Calculated properties

compound, case, method, remark, result
amorphous InGaZnO4 of low density (5.53 g/cm³), "O atom (bonded to 3 Ga; to 4 Ga without the defect; 2.21 Å from the defect) at an O vacancy (charge +2; the missing O was bonded to 3 Ga and 1 Zn; nearest metals Ga at 2.1 Å, Zn at 2.3 Å, Ga at 2.4 Å, Ga at 2.4 Å and Ga at 3.1 Å)", LAK on r2SCAN geometries, such values missed their lab check; a learned potential made the glass, ¹⁷O quadrupole coupling constant (C_Q) 4.78 MHz
amorphous phase of In-Ga-Zn-O with 1:1:4 cation stoichiometry, "O atom (bonded to 1 In and 3 Zn; 3.12 Å from the defect) at interstitial H (charge -1; as a hydroxyl; nearest metals Zn at 2.2 Å, Zn at 2.7 Å, In at 2.7 Å, Zn at 2.7 Å and Zn at 2.8 Å)", r²SCAN, "such values missed their lab check; a learned potential made the glass; it may ionize in a larger cell; metals trap two of the electrons, and in HSE06 such forms are almost never as stable as charge +1", ¹⁷O quadrupole coupling constant (C_Q) 3.34 MHz; quadrupole asymmetry parameter η 0.59
amorphous phase of In-Ga-Zn-O with 1:3:2 cation stoichiometry, "O atom (bonded to 2 In and 2 Zn; 3.54 Å from the defect) at interstitial H (charge -1; as a hydroxyl; nearest metals Zn at 2.6 Å, In at 2.6 Å, In at 2.7 Å, Ga at 3.0 Å and Ga at 3.1 Å)", HSE06 on r2SCAN geometries, "such values missed their lab check; a learned potential made the glass; metals trap two of the electrons, and in HSE06 such forms are almost never as stable as charge +1", ¹⁷O quadrupole coupling constant (C_Q) 2.89 MHz
amorphous phase of In-Ga-Zn-O with 1:2:1 cation stoichiometry, "O atom (of a hydroxyl; neighbours Ga at 1.87 Å (which has 4 O), In at 2.21 Å (6 O), Zn at 2.30 Å (5 O); H at 0.977 Å; 0.98 Å from the defect) at interstitial H (charge +1; as a hydroxyl; nearest metals Ga at 2.4 Å, Zn at 2.7 Å, In at 2.7 Å, Ga at 2.8 Å and In at 3.0 Å)", HSE06 on r2SCAN geometries, such values missed their lab check; a learned potential made the glass, ¹⁷O quadrupole coupling constant (C_Q) -6.29 MHz; quadrupole asymmetry parameter η 0.86
amorphous oxide of In and Ga in the atomic ratio 2:1, "O atom (bonded to 3 In and 1 Ga; 2.89 Å from the defect) at interstitial H (charge -1; as H on metal; nearest metals In at 1.8 Å, In at 2.2 Å, In at 2.5 Å, In at 3.0 Å and In at 3.2 Å)", LAK on r2SCAN geometries, such values missed their lab check; a learned potential made the glass; usually not the lowest form at this charge; includes a lasting rearrangement of the glass, ¹⁷O quadrupole coupling constant (C_Q) 4.21 MHz
amorphous In-Ga-Zn oxide (In:Ga:Zn = 3:1:2), "O atom (bonded to 2 In, 1 Ga and 1 Zn; 2.53 Å from the defect) at an O vacancy holding one H (charge +1; as H on metal; the missing O was bonded to 2 In, 1 Ga and 1 Zn; nearest metals In at 2.0 Å, In at 2.2 Å, Ga at 2.3 Å, Zn at 2.9 Å and Ga at 3.3 Å)", HSE06 on r2SCAN geometries, such values missed their lab check; a learned potential made the glass, ¹⁷O quadrupole coupling constant (C_Q) -2.20 MHz
amorphous phase of In-Ga-Zn-O with 2:2:1 cation stoichiometry, "O atom (bonded to 3 In and 1 Ga; 3.75 Å from the defect) at interstitial H (charge +1; as a hydroxyl; nearest metals Ga at 2.4 Å, Zn at 2.6 Å, In at 2.7 Å, Ga at 2.8 Å and In at 2.9 Å)", r²SCAN, such values missed their lab check; a learned potential made the glass, ¹⁷O quadrupole coupling constant (C_Q) -2.05 MHz; quadrupole asymmetry parameter η 0.79
am-In2O3, "O atom (bonded to 3 In; 1.99 Å from the defect) at interstitial H (charge +1; as a hydroxyl; nearest metals In at 2.7 Å, In at 2.8 Å, In at 3.1 Å, In at 3.2 Å and In at 3.2 Å)", r²SCAN, such values missed their lab check; a learned potential made the glass; includes a lasting rearrangement of the glass, ¹⁷O quadrupole coupling constant (C_Q) 3.51 MHz; quadrupole asymmetry parameter η 0.28
amorphous oxide of Ga and Zn in the atomic ratio 1:5, "O atom (bonded to 4 Zn; 2.64 Å from the defect) at an O vacancy holding one H (charge +1; as H on metal; the missing O was bonded to 4 Zn; nearest metals Zn at 1.7 Å, Zn at 2.1 Å, Zn at 2.8 Å, Zn at 3.2 Å and Zn at 3.6 Å)", HSE06 on r2SCAN geometries, such values missed their lab check; a learned potential made the glass; includes a lasting rearrangement of the glass, ¹⁷O quadrupole coupling constant (C_Q) 1.79 MHz
amorphous oxide of Ga and Zn in the atomic ratio 2:1, "O atom (bonded to 1 Ga and 2 Zn; 3.40 Å from the defect) at an O vacancy holding one H (charge -1; as H on metal; the missing O was bonded to 3 Ga; nearest metals Ga at 1.4 Å, Ga at 1.6 Å, Ga at 2.2 Å, Ga at 3.4 Å and Zn at 3.4 Å)", r²SCAN, "such values missed their lab check; a learned potential made the glass; metals trap two of the electrons, and in HSE06 such forms are almost never as stable as charge +1", ¹⁷O quadrupole coupling constant (C_Q) -3.92 MHz; quadrupole asymmetry parameter η 0.80
amorphous phase of In-Ga-Zn-O with 1:3:6 cation stoichiometry, "O atom (bonded to 1 Ga and 4 Zn at 1.84 to 2.49 Å), defect-free, quenched sample 2", HSE06 on r2SCAN geometries, "such values missed their lab check; a learned potential made the glass; the sign means little, as η is near 1", ¹⁷O quadrupole coupling constant (C_Q) 2.80 MHz
amorphous In-Ga oxide (In:Ga = 3:1), "O atom (bonded to 4 In; 2.95 Å from the defect) at an O vacancy (charge +2; the missing O was bonded to 2 In and 1 Ga; nearest metals In at 2.5 Å, In at 2.6 Å, Ga at 2.9 Å, Ga at 3.1 Å and In at 3.5 Å)", r²SCAN, such values missed their lab check; a learned potential made the glass, ¹⁷O quadrupole coupling constant (C_Q) 2.15 MHz; quadrupole asymmetry parameter η 0.76